At the r2SCAN+rVV10 level, Cs1 Ga1 Sb4 Se12 Si2 [I4̄2d] shows a volume per atom of 34 Å3/atom.
According to r2SCAN meta-GGA, rhombohedral CsGa$_2$Pt [R$\bar{3}$m, rhombohedral] has a ρ of 7.02 g/cm3, a decomposition energy ΔE$_d$ (compound minus competing phases) of -20 meV per atom, a cohesive energy of 3.50 eV/atom and a density of states at the Fermi level of 0.29 per eV per atom.
At the r2SCAN meta-GGA level, triclinic Lu$_8$Nb$_8$O$_{31}$ [P1, triclinic] shows a calculated E$_{gap}$ of 1.2 eV.
At the r2SCAN meta-GGA level, Na2Al2O(BO3)2 [P-31c] shows an enthalpy of formation of -2.8 eV/atom.
According to the study of adsorption in HSE06+D4 (starting from r2SCAN's structures), the (001) face of tetragonal HfN$_2$Sc [P4/nmm, tetragonal] has an energy of adsorption of hydrogen from D4-corrected HSE06 of -0.45 eV.
According to r2SCAN meta-GGA, tetragonal GeO$_7$V$_2$ [P$\bar{4}$2$_1$m, tetragonal] has a calculated E$_{gap}$ of 3.6 eV.
At the PET-OMAD corrected by PBEsol, by classical dynamics level, Na7O2(PO4) [Cm] (element: Na, temperature: 600, vacancies: 2) (remark: from simulated cells that differ widely) shows a base-10 logarithm of the sodium tracer diffusivity D* (or its upper bound) at 600 K and 2% vacancies on the Na sublattice, by MD using a DFT-corrected machine-learning potential of -5.85 cm²/s, a log₁₀ σ_Na (ionic, 600 K, 2% of Na sites vacant, MD with DFT-corrected potential, value or upper limit) of -0.73 S/cm and an Arrhenius activation energy of sodium diffusivity with 2% of sodium sites unoccupied from MD simulations using a DFT-corrected machine-learning potential of 0.28 eV.
According to HSE06 hybrid DFT, tetragonal KMo$_8$O$_{32}$Pb$_7$ [P$\bar{4}$, tetragonal] has an enthalpy of formation of -1.8 eV/atom.